Computed values

the reaction MoOCl4* + Al* → MoOCl3* + AlCl* on Mo(110) by r²SCAN+rVV10//rev-vdW-DF2 (remark: the same calculation in rev-vdW-DF2 missed its lab check; the barrier may be too low, as DFT didn't follow the whole path; no saddle was found on the path) => energy of the proposed path's top above the separately adsorbed reactants 0.19 eV
the reaction AlF* + H* → Al* + HF* on Ir(111) by optB88-vdW//rev-vdW-DF2 (remark: the same calculation in rev-vdW-DF2 missed its lab check; a lower minimum lies just before the saddle; no saddle was found on the path; the top lies below the separated reactants or products) => energy of the proposed path's top above the separately adsorbed reactants 2.40 eV
reaction W(N(CH3)2)2* + H* → W(N(CH3)2)* + HN(CH3)2* on W(110) by rev-vdW-DF2 (remark: this method missed its lab check; no saddle was found on the path) => energy of the proposed path's top above the separately adsorbed reactants 2.10 eV
HI* + O* → OH* + I* on an Al/Ni-terminated NiAl(110) slab by r²SCAN+rVV10//rev-vdW-DF2 (remark: the same calculation in rev-vdW-DF2 missed its lab check; no saddle, as the path falls straight to the products; the top lies below the separated reactants or products) => energy of the proposed path's top above the separately adsorbed reactants -0.07 eV
surface step Al(C₂H₅)₂* + RuCl₂(CO)₃* → Al(C₂H₅)₂Cl* + RuCl(CO)₃* on the aluminum-terminated (100) face of RuAl by RPBE//rev-vdW-DF2 (remark: close to its periodic image, so may depend on the cell's size; no saddle, as the path falls straight to the products) => energy of the proposed path's top above the separately adsorbed reactants 0.98 eV
reaction step RhF₆* + Al(CH₃CH(CH₂)CH₃)3* → RhF₅* + Al(CH₃CH(CH₂)CH₃)3F* on RhAl(110) with both Al and Rh in the terminating layer by r²SCAN+rVV10//rev-vdW-DF2 (remark: the same calculation in rev-vdW-DF2 missed its lab check; no saddle, as the path falls straight to the products; further bonds break past the saddle; the top lies below the separated reactants or products) => energy of the proposed path's top above the separately adsorbed reactants -2.37 eV
reaction TiBr4* + SiI3* → TiBr3* + SiBrI3* on Si-terminated TiSi(210) (axes b < c < a) by rev-vdW-DF2 (remark: this method missed its lab check; an adsorbate has partly split; close to its periodic image, so may depend on the cell's size; a lower path, on which other bonds change too, may exist; a much lower path may exist; no saddle was found on the path) => energy of the proposed path's top above the separately adsorbed reactants 1.71 eV
reaction Hf(N(CH3)2)2* + H* → Hf(N(CH3)2)* + HN(CH3)2* on Si-terminated HfSi(210) (axes b < c < a) by optB88-vdW//rev-vdW-DF2 (remark: the same calculation in rev-vdW-DF2 missed its lab check; a lower minimum lies just before the saddle; no saddle was found on the path) => energy of the proposed path's top above the separately adsorbed reactants 1.22 eV